Q: What does PBEsol give for ordered Mg0.5Cd0.25Zn0.25O (space group C2/m, no. 12)?
A: The ΔE_f is -1.92 eV atom⁻¹.

Q: What does MACE-MPA-0 (machine-learned potential) give for Pt2PdNiSi4 (space group Pm)?
A: The ΔE_f is -0.61 eV atom⁻¹.

Task: estimate the PBE result for Zn2Mn3O8 (space group C2/m) (remark: doubtful: it includes the strain energy of another functional's geometry).
Answer: ΔE_f -1.57 eV atom⁻¹

Q: What does PBE give for ordered Mg0.5Zn0.5O (space group P3m1, no. 156) (remark: doubtful: it includes the strain energy of another functional's geometry)?
A: The ΔE_f is -1.96 eV atom⁻¹.

Q: What does r2SCAN+rVV10 give for HfZr2N3 (space group Immm) (remark: doubtful: it includes the strain energy of another functional's geometry)?
A: The ΔE_f is -2.08 eV atom⁻¹.

Q: What does PBE give for Fe6Co5Ni (space group Cmmm)?
A: The ΔE_f is -0.04 eV atom⁻¹.

Task: estimate the MACE-MPA-0 (machine-learned potential) result for NbTaO5 (space group Cm, no. 8).
Answer: ΔE_f -2.88 eV atom⁻¹

Task: estimate the SevenNet-0 (machine-learned potential) result for Mo3Hf3C2N4 (space group P-3m1, no. 164).
Answer: ΔE_f -0.60 eV atom⁻¹

Q: What does LDA give for ordered TlGaSe1.5Te0.5 (space group P3m1, no. 156) (remark: doubtful: it includes the strain energy of another functional's geometry)?
A: The ΔE_f is -0.23 eV atom⁻¹.

Task: estimate the r2SCAN+rVV10 result for ordered In0.25Ga0.75Sb (space group Amm2, no. 38) (remark: doubtful: it includes the strain energy of another functional's geometry).
Answer: ΔE_f -0.18 eV atom⁻¹

Task: estimate the vdW-DF-C09 result for ordered Zr1.5Ti1.5Hg (space group R32, no. 155).
Answer: ΔE_f -0.38 eV atom⁻¹

Task: estimate the PBE+U result for Cu5GdMg (space group Pnma, no. 62).
Answer: ΔE_f -0.19 eV atom⁻¹

Q: What does PBEsol give for Ca6As3Br2Cl (space group P31m, no. 157)?
A: The ΔE_f is -1.59 eV atom⁻¹.

Q: What does RPBE give for ordered Cd0.5Zn0.5In2O4 (space group F-43m, no. 216)?
A: The ΔE_f is -1.38 eV atom⁻¹.

Q: What does LDA give for Ga2NAs (space group P3m1, no. 156) (remark: doubtful: it includes the strain energy of another functional's geometry)?
A: The ΔE_f is -0.16 eV atom⁻¹.

Task: estimate the PBEsol result for ordered Ca0.5Sr0.5HfO3 (space group Pmm2, no. 25) (remark: doubtful: it includes the strain energy of another functional's geometry).
Answer: ΔE_f -3.48 eV atom⁻¹

Task: estimate the PBE result for GeSi5 (space group P3m1, no. 156).
Answer: ΔE_f 0.01 eV atom⁻¹

Task: estimate the r²SCAN result for PdRbCsBr5Cl (space group Imm2, no. 44).
Answer: ΔE_f -1.31 eV atom⁻¹

Task: estimate the LDA result for Al9CuAgIr (space group P4mm, no. 99).
Answer: ΔE_f -0.15 eV atom⁻¹

Q: What does PBE give for spinel Ti2LiS4?
A: The ΔE_f is -1.38 eV atom⁻¹.

Task: estimate the PET-OMat-S (machine-learned potential) result for MoVTiN3 (space group P3m1, no. 156).
Answer: ΔE_f -1.00 eV atom⁻¹

Task: estimate the PET-OMat-S (machine-learned potential) result for CuAgClBr (space group P3m1, no. 156).
Answer: ΔE_f -0.48 eV atom⁻¹

Task: estimate the PET-OMAD-S (machine-learned potential) result for ZnPb2S2Te (space group I4mm, no. 107).
Answer: ΔE_f -0.28 eV atom⁻¹

Q: What does r²SCAN give for Al3PAsSb (space group Cm) (remark: doubtful: it includes the strain energy of another functional's geometry)?
A: The ΔE_f is -0.50 eV atom⁻¹.

Q: What does r²SCAN give for TiAg2Cs2Te4 (space group P4_2/mcm, no. 132) (remark: doubtful: it includes the strain energy of another functional's geometry)?
A: The ΔE_f is -0.88 eV atom⁻¹.

Task: estimate the SevenNet-l3i5 (machine-learned potential) result for NiFe3As4 (space group Pm, no. 6).
Answer: ΔE_f -0.29 eV atom⁻¹

Q: What does PBEsol give for Cu7InO4 (space group C2/m, no. 12)?
A: The ΔE_f is -0.42 eV atom⁻¹.

Task: estimate the PBEsol result for ZrHf2C2N (space group P-3m1, no. 164).
Answer: ΔE_f -1.37 eV atom⁻¹

Q: What does LAK give for ordered WS1.25Se0.75 (space group Cm, no. 8) (ordered, space group Cm, 45% unlike pairs) (remark: doubtful: it includes the strain energy of another functional's geometry)?
A: The ΔE_f is -0.71 eV atom⁻¹.

Task: estimate the PBEsol result for Ga3PAs2 (space group I-4m2, no. 119).
Answer: ΔE_f -0.33 eV atom⁻¹

Task: estimate the PET-OMat-S (machine-learned potential) result for ordered Sn0.5Si0.5C (space group P-4m2, no. 115).
Answer: ΔE_f 0.35 eV atom⁻¹

Task: estimate the r²SCAN result for AlNbTiC (space group P-6m2, no. 187).
Answer: ΔE_f -0.76 eV atom⁻¹